When a C atom (in a molecule with no bond to the surface; bonded to 2 H, O and C; one of 4 alike) of intact adsorbed Si(OEt)4 on amorphous SiO2 surface with OH at an areal density of 4.1 nm⁻² (at a coverage of 0.69/nm²) is calculated with PBEsol ΔSCF on r2SCAN+rVV10 geometries (remark: not checked against measurements; one small patch, and a learned potential made the glass; the surface is metastable, as it has a lower form), the core-level C 1s binding-energy shift (relative to C bonded to 2 H, O and C in gaseous Si(OEt)4) is 0.17 eV. When the reaction [C2H3O2]* + MoO2(acac)2 → acac* + [C2H3O2]MoO2(acac) (MoO2(acac)2 = bis(acetylacetonato)dioxomolybdenum) at a full inhibitor layer of acetic acid (bound by AcOH + NH2* → C2H3O2* + NH3; 4.3 per nm²), less one molecule per cell, on amorphous Si3N4 film surface with NH2 and NH site densities of 4.3 and 4.3 nm⁻², respectively (1.16 nm² surface unit cell) is calculated with r2SCAN+rVV10 (remark: not checked against measurements; a higher saddle may lie on the way; a structure isn't fully relaxed; crowded by its periodic images; from a constrained structure, not a true saddle; its edge-sharing tetrahedra may be unusually reactive; one patch of a glass that a learned potential made; the slab has a lower form), the activation barrier (from the adsorbed state) is 3.40 eV. When an O atom (bonded to 1 In, 1 Ga and 1 Zn; 2.56 Å from the defect) at interstitial H (charge -1; as a hydroxyl; nearest metals Ga at 2.6 Å, In at 2.7 Å, In at 2.7 Å, In at 2.9 Å and Zn at 3.0 Å) in low-density amorphous InGaZnO4 (5.24 g/cm³) is calculated with LAK on r2SCAN geometries (remark: such values missed their lab check; a learned potential made the glass; metals trap two of the electrons, and in HSE06 such forms are almost never as stable as charge +1; includes a lasting rearrangement of the glass), the quadrupole coupling C_Q of ¹⁷O is 4.31 MHz. We ran r2SCAN on a Zn atom (bonded to 4 O; 3.79 Å from the defect) at an O vacancy (charge 0; the missing O was bonded to 2 Ga and 1 Zn; nearest metals Ga at 1.6 Å, Ga at 1.6 Å, Zn at 2.4 Å, Zn at 3.2 Å and Zn at 3.6 Å) in amorphous In-Ga-Zn-O (In:Ga:Zn = 1:1:2) (remark: not checked against measurements; a learned potential made the glass; with the core hole its sign may differ) and found that its initial-state Zn 1s binding-energy shift (relative to its element's mean in the defect-free film) is -0.53 eV and its initial-state Zn 1s binding-energy shift (relative to the same atom without the defect) is 0.07 eV. When the reaction Si(CH3)(N(C(CH3)(NCH3))(CH3))* → Me-amd* + SiCH3* on Ru(0001) (Me-amd: N,N'-dimethylacetamidinate) is calculated with r2SCAN+rVV10//rev-vdW-DF2 (remark: not checked against measurements), the reaction energy (each species adsorbed separately) is -0.26 eV. When the reaction NH2* → NH* + H* (decomposition of an adsorbed fragment; the group's H moves to a surface N atom that is three or more bonds from its site, and its N atom bonds to a surface Al atom that is two bonds from its site) at two bonded surface atoms (Al-NH2 and N-H) on otherwise bare AlN(10-10) (surface cell area 1.23 nm²) is calculated with r2SCAN+rVV10 (remark: not checked against measurements; the initial surface has a lower form), the reaction energy is 0.49 eV. When off-center O on the Rh site in AlRh (#221) is calculated with PBEsol (remark: not checked against measurements), the formation energy relative to that of O's most stable site (extreme Rh-rich limit, where a native defect costs no energy) is 0.00 eV, the formation energy relative to that of O's most stable site (extreme Al-rich limit, where a native defect costs no energy) is 0.00 eV and the formation energy relative to that of O's most stable site (chemical potentials midway between their two extremes) is 0.00 eV. We ran binary-encounter-Bethe (BEB) theory on Hartree-Fock orbitals with an ωB97M-V threshold on gaseous BMe2(NHtBu) (name: (tert-butylamino)dimethylborane) (remark: not checked against measurements) and found that its peak total electron-impact ionization cross section is 20.3 Å² and its electron energy at the peak of the ionization cross section is 76 eV. When the band of the rock of GeH3 bonded to Ge (4 modes per cell) at the reacting site after the step Ge2H6(g) → GeH3* + GeH3* (at neighbouring atoms of two dimers in one row (bare Ge and bare Ge)) on H/Si(001)-(2×1) (fully covered apart from the reacting sites) (2.4 nm² supercell) is calculated with PBEsol (remark: not checked against measurements; the product may have lower forms), the infrared intensity (per cell, field normal to the surface) is 1.4 km/mol. We ran HSE06 on r2SCAN+rVV10 geometries on rs-Al0.83Sc0.17N with 8.33 cation% La (stress-free, Al36Sc8La4N48 SQS supercell, one configuration) (remark: the same calculation in r2SCAN+rVV10 missed its lab check) and found that its energy relative to the wurtzite phase is 333.8 meV per formula unit. We ran scalar-relativistic CCSD(T) on the hydrogen–lutetium neutral-atom pair in isolation (head-on impact, CM-frame energies, lowest electronic state obtained) (remark: not checked against measurements) and found that its distance of closest approach (at 1000 eV) is 0.2204 Å and its distance of closest approach (at 3000 eV) is 0.1266 Å. When solid C24H54O3Si3 (SMILES CC(C)(C)[Si]1(C(C)(C)C)O[Si](C(C)(C)C)(C(C)(C)C)O[Si](C(C)(C)C)(C(C)(C)C)O1) (molecular solid crystallizing in R-3c, primitive cell containing 2 formula units) is calculated with r2SCAN+rVV10//rev-vdW-DF2 (remark: the same calculation in rev-vdW-DF2 missed its lab check on differences between like compounds), the static sublimation energy (no vibrations) is 158.5 kJ/mol and the sublimation enthalpy at 298 K (estimated as the static energy minus 2RT) is 153.5 kJ/mol. When an O atom (neighbours Ga at 1.84 Å (which has 3 O), Zn at 1.98 Å (4 O), Zn at 2.01 Å (4 O), Zn at 2.26 Å (5 O); 2.86 Å from the defect) at an O vacancy (charge 0; the missing O was bonded to 2 Ga and 1 Zn; nearest metals Ga at 1.4 Å, Ga at 1.6 Å, Zn at 1.7 Å, Zn at 3.3 Å and Zn at 3.4 Å) in amorphous Ga-Zn-O with Ga:Zn = 1:5 is calculated with HSE06 on r2SCAN geometries (remark: such values missed their lab check; a learned potential made the glass), the quadrupole coupling C_Q of ¹⁷O is 3.73 MHz and the field-gradient asymmetry η is 0.24. When the reaction cyclo[CCCHCHCH]* → CCHCHCHC* on Si-terminated C49-TiSi2(021) (axes a < c < b) is calculated with rev-vdW-DF2 (remark: this method missed its lab check; a much lower path may exist), the activation barrier from the adsorbed reactant is 1.50 eV. When an In atom (bonded to 5 O at 2.05 to 2.22 Å) in amorphous In-Ga-Zn-O (In:Ga:Zn = 2:3:1) (undefected host, quenched structure no. 2) is calculated with HSE06 on r2SCAN geometries (remark: such values missed their lab check, which had only other elements; a learned potential made the glass), the quadrupole coupling C_Q of ¹¹⁵In is 237 MHz. We ran r2SCAN on Cd replacing Al (Cd(Al)) in alpha-Al2O3 (#167) (total magnetization (μB): 1 for q = 0, 0 for q = -1) (remark: such barriers missed their lab check, and real ones can be far lower) and found that its Marcus capture barrier (hole capture at charge -1) is 0.01 eV.